delafossite CoCuO₂; HSE; calculated E_g 2.45 eV
Ti8ON3 (space group Cmmm), (310) surface; r²SCAN; E_vac − E_F 3.90 eV